Simulation summary

compound & symmetry & theory & net magnetic moment [μB per atom] \\
\hline
BaAl$_{3}$Si & I4mm, no. 107 & r2SCAN & 0.00 \\